| Crystal | Space group | Case | Method | Remark | Result |
|---|---|---|---|---|---|
| Nb1 S1 Se1 | P3m1 | +2.4% biaxial strain in the (0001) plane | GFN1-xTB (tight binding) | - | calculated bandgap energy 0.00 eV |
| CoPdGe2 | Pmn21 | -1.5% uniaxial strain along [100] | PBEsol | - | lattice constant a 3.351 Å; lattice parameter b 5.539 Å; lattice parameter c 6.128 Å; D$_{calc}$ 9.069 g cm⁻³; average nearest-neighbour interatomic distance 2.380 Å; d$_{min}$(Pd–first shell) 2.377 Å |
| Mo1 O6 W2 | P3m1 | - | r2SCAN+rVV10 | - | D$_{calc}$ 9.183 g cm⁻³; average nearest-neighbour interatomic distance 2.030 Å; lattice constant a 2.808 Å; lattice parameter c 14.82 Å; mean O-site bond distance (CN = 3) 2.030 Å |
| ordered Sc$_{0.25}$In$_{0.25}$Al$_{0.5}$N | P2/m | - | PBE | doubtful | hole effective mass m$_h$* harmonically averaged over directions 0.556 m₀ |